First-principles data

Calculations on RbKCu$_2$O$_4$ (space group No. 38) (+1.6% biaxial strain parallel to (001), zero out-of-plane strain) with DFT (PBEsol) yield an energy relative to the unstrained cell of 2.999 meV/atom and a mean in-plane stress, positive in tension of 1.779 GPa.
Calculations on HfTi$_2$O$_6$ (space group No. 5) ([010]–[100] shear strain: +3%) with DFT (PBEsol) yield an energy relative to the unstrained cell of 1.017 meV/atom and a shear stress of 0.518 GPa.
With MACE-MPA-0 (machine-learned potential), we obtain for Mg$_4$MnO$_5$ (space group No. 139) (-2% (001) biaxial strain) an energy relative to the unstrained cell of 6.915 meV/atom and a mean in-plane stress, positive in tension of -5.741 GPa.
Calculations on Ni$_4$AuCuSn$_2$ (space group No. 166) (-0.75% strain applied along the [11$\bar{2}$0] axis) with PET-OMat-S (machine-learned potential) yield an energy relative to the unstrained cell of -0.077 meV/atom and a uniaxial stress, positive in tension of 0.214 GPa.
With PET-MAD-S 1.6 (machine-learned potential), we obtain for Pd$_2$SeTe (space group No. 187) (-1% (0001) biaxial strain) an energy relative to the unstrained cell of 1.492 meV/atom and a mean in-plane stress, positive in tension of -1.223 GPa.
With PET-OMAD-S (machine-learned potential), we obtain for InAlAsP (space group Pmm2) (-1% uniaxial strain along [100]) an energy relative to the unstrained cell of 0.693 meV/atom and a uniaxial stress, positive in tension of -0.913 GPa.
Calculations on InAlN$_2$ (space group No. 8) (-1.2% (100) biaxial strain) with DFT (PBEsol) yield an energy relative to the unstrained cell of 4.170 meV/atom and a mean in-plane stress, positive in tension of -4.044 GPa.
Calculations on AlSbO4 (space group P3121) (+3% biaxial strain in the (0001) plane, other dimensions held) with DFT (PBE) yield an energy relative to the unstrained cell of 3.920 meV/atom and a mean in-plane stress, positive in tension of 1.332 GPa.
Calculations on TiMo$_2$ (space group No. 69) (+1.5% (010) biaxial strain) with EAM (force field) yield an energy relative to the unstrained cell of 7.992 meV/atom and a mean in-plane stress, positive in tension of 5.123 GPa.
Calculations on Rb$_4$Pd$_3$Ni$_3$S$_8$ (space group No. 5) (-1% (001) biaxial strain) with DFT (PBE) yield an energy relative to the unstrained cell of 0.493 meV/atom and a mean in-plane stress, positive in tension of -0.325 GPa.
Calculations on HfZrO4 (space group P-4m2) (-0.8% uniaxial strain along [110]) with DFT (PBEsol) yield an energy relative to the unstrained cell of 1.071 meV/atom and a uniaxial stress, positive in tension of -3.600 GPa.
With PET-MAD-S 1.6 (machine-learned potential), we obtain for Ba2H3NO6 (space group P-62m) (+2% uniaxial strain along [0001], other dimensions held) an energy relative to the unstrained cell of 1.497 meV/atom and a uniaxial stress, positive in tension of 1.796 GPa.
With optB88-vdW, we obtain for CdHgSSe (space group No. 156) (-3% biaxial strain parallel to (0001), zero out-of-plane strain) an energy relative to the unstrained cell of 18.30 meV/atom and a mean in-plane stress, positive in tension of -3.605 GPa.
With r2SCAN meta-GGA, we obtain for chalcopyrite CdGeAs2 (space group I-42d) (+1.5% biaxial strain in the (001) plane, other dimensions held) an energy relative to the unstrained cell of 4.500 meV/atom and a mean in-plane stress, positive in tension of 1.906 GPa.
With DFT (PBEsol), we obtain for hexagonal InGaO$_3$ (space group No. 194) (+1% strain applied along the [0001] axis) an energy relative to the unstrained cell of 0.636 meV/atom and a uniaxial stress, positive in tension of 1.954 GPa.
Calculations on YInSc2Al2N6 (space group C2) (-1.6% uniaxial strain along [010]) with PET-OMAD-S (machine-learned potential) yield an energy relative to the unstrained cell of 3.283 meV/atom and a uniaxial stress, positive in tension of -5.930 GPa.